Computed values

optB88-vdW//r2SCAN+rVV10 run on amorphous SiO2 with 4.1 OH per nm², reaction [C2H3O2]* + Ru(acac)2(CO)2 → [C2H3O2]Ru(acac)2(CO)* + CO (Ru(acac)2(CO)2 = bis(acetylacetonato)dicarbonylruthenium) at a full inhibitor layer of acetic acid (bound by AcOH + OH* → C2H3O2* + H2O; 3.4 per nm²), less one molecule per cell,, 1.45 nm² cell (remark: not checked against measurements; an unconfirmed saddle; one patch of a glass that a learned potential made; the slab has a lower form) finished: transition-state level, with the zero of energy at the separated reactants = 1.29 eV, reaction barrier from the adsorbed state = 2.57 eV
optB88-vdW//r2SCAN+rVV10 run on clean W(110), reaction HfCp(NMe2)3 → C11H22HfN3* + H* (by C-H scission; HfCp(NMe2)3 = (cyclopentadienyl)tris(dimethylamido)hafnium) at a full inhibitor layer of 1,3-dimethylimidazol-2-ylidene (bound by IMe → C5H7N2* + ½ H2; 3.4 per nm²), less one molecule per cell,, slab cell with a surface area of 1.48 nm² (remark: not checked against measurements) finished: transition-state level, with the zero of energy at the separated reactants = -0.54 eV, change in transition-state energy on inhibition, inhibited minus uninhibited, most favourable site on each surface = 1.98 eV, ΔE, separated reactants → adsorbed products = -1.58 eV
ωB97M-V//r2SCAN+rVV10 run on amorphous Si3N4 with 4.3 NH2 and 4.3 NH per nm², reaction [C5H7O2]* + MoO2Cl2 → Cl* + [C5H7O2]MoO2Cl at a full inhibitor layer of acetylacetone (enol) (bound by Hacac + NH2* → C5H7O2* + NH3; 3.4 per nm²), less one molecule per cell,, 1.16 nm² cell (remark: not checked against measurements; its edge-sharing tetrahedra may be unusually reactive; one patch of a glass that a learned potential made; the slab has a lower form) finished: transition-state level, with the zero of energy at the separated reactants = 1.68 eV, reaction barrier from the adsorbed state = 2.71 eV, ΔE, separated reactants → adsorbed products = -0.04 eV, reaction energy from the separated reactants to the separated products = 0.15 eV
r2SCAN+rVV10 run on clean Ru(0001), reaction Hf(NEtMe)4 → C12H31HfN4* + H* (by C-H scission; Hf(NEtMe)4 = tetrakis(ethylmethylamido)hafnium) at a full inhibitor layer of butanal (bound by butanal → C4H7O* + ½ H2; 3.8 per nm²), slab cell with a surface area of 1.57 nm² (remark: not checked against measurements; an unconfirmed saddle; the inhibitors move aside, over an unknown barrier) finished: transition-state level, with the zero of energy at the separated reactants = 0.44 eV, reaction barrier from the adsorbed state = 1.29 eV, change in transition-state energy on inhibition, inhibited minus uninhibited, most favourable site on each surface = 3.90 eV
r2SCAN+rVV10 run on amorphous Al2O3 with 7.2 OH per nm², reaction O-H* + WF6 → O-WF5* + HF at a full inhibitor layer of bis(dimethylamino)dimethylsilane (bound by SiMe2(NMe2)2 + H* → SiC4H12N* + C2H7N; 1.8 per nm²), 1.11 nm² cell (remark: not checked against measurements; one patch of a glass that a learned potential made; the slab has a lower form; the top may be a constrained point on the way into the layer) finished: transition-state level, with the zero of energy at the separated reactants = 0.03 eV, change in transition-state energy on inhibition, inhibited minus uninhibited, most favourable site on each surface = 0.75 eV
HSE06-D3(BJ)//r2SCAN+rVV10 run on amorphous HfO2 surface with an OH density of 6.7 nm⁻², reaction [C2H3O2]* + Hf(MeCp)2Me(OMe) → Me* + [C2H3O2]Hf(MeCp)2(OMe)* (Hf(MeCp)2Me(OMe) = methoxo(methyl)bis(methylcyclopentadienyl)hafnium) at a full inhibitor layer of acetic acid (bound by AcOH + OH* → C2H3O2* + H2O; 6.7 per nm²), less one molecule per cell,, slab cell with a surface area of 1.19 nm² (remark: not checked against measurements; one patch of a glass that a learned potential made) finished: transition-state level, with the zero of energy at the separated reactants = 1.05 eV, reaction barrier from the adsorbed state = 1.88 eV, ΔE, separated reactants → adsorbed products = 0.50 eV
r2SCAN+rVV10 run on bare Cu(111), reaction Ru(EtCp)2 → C14H17Ru* + H* (by C-H scission; Ru(EtCp)2 = bis(ethylcyclopentadienyl)ruthenium) at a full inhibitor layer of 1-hexyne (bound by BuCCH → C6H9* + ½ H2; 6.1 per nm²), 1.48 nm² cell (remark: not checked against measurements; a surface atom is drawn up, over an unknown barrier; from a constrained structure, not a true saddle) finished: transition-state level, with the zero of energy at the separated reactants = 3.95 eV, reaction barrier from the adsorbed state = 4.36 eV, change in transition-state energy on inhibition, inhibited minus uninhibited, most favourable site on each surface = 3.99 eV